GeNBr, sheet, on the lattice of SnNBr | MS2 | ionization energy 7.12 eV
Sb2SeTe2, isolated sheet | LAK (remark: doubtful) | electron affinity 3.89 eV
Sn2GeSe6 in P-31m | rev-vdW-DF2 | lowest optical phonon at the zone centre (negative if imaginary) 48.21 cm⁻¹
palladium in Fm-3m | PBEsol | bulk modulus 219 GPa; vs measured: bulk modulus 189 GPa (fcc, 293 K, adiabatic)